First-principles data

B3LYP-D4/C-PCM with no outer waters run on aqueous-phase [ZnI2(H2O)2], tetrahedral, singlet finished: length of the Zn–I bond = 2.580 Å, Zn–OH2 bond length = 2.088 Å